Formula  System  Functional  Remark  Result
reaction Rh(C2H4)2(acac)* + O* → Rh(CH3C(O)CHC(CH2)O)(C2H4)2* + OH* on Rh(211) precovered with 7.9 O per nm²  1.78 nm² cell, acac: acetylacetonate  rev-vdW-DF2  the barrier may be too high, as the path starts above the reactants' lowest state  length of the breaking C-H bond in the transition state 1.36 Å; H-O separation at the saddle point for the nascent bond 1.30 Å; rigid-slab imaginary frequency at the first-order saddle point, given as a positive number 1463 cm⁻¹; q_ads(TS), net Bader charge -0.59 e; E_ZPE(TS) − E_ZPE(IS) -0.22 eV
reaction Ir(CH2CHCHCH2)(Cp)* → Ir(CH2CHCHCH)(Cp)* + H* on Ir(100)  -  rev-vdW-DF2  -  length of the breaking C-H bond in the transition state 1.78 Å; rigid-slab imaginary frequency at the first-order saddle point, given as a positive number 296 cm⁻¹; q_ads(TS), net Bader charge 0.54 e; E_ZPE(TS) − E_ZPE(IS) -0.08 eV
dissociation of adsorbed CH3OH into CH2OH* and H* on Ru(10-15) bearing 1.2 2,3-dimethyl-1,3-butadiene per nm²  1.69 nm² cell, dmbd: 2,3-dimethylbutadiene  rev-vdW-DF2  -  length of the breaking C-H bond in the transition state 1.44 Å; rigid-slab imaginary frequency at the first-order saddle point, given as a positive number 841 cm⁻¹; q_ads(TS), net Bader charge -0.14 e; E_ZPE(TS) − E_ZPE(IS) -0.16 eV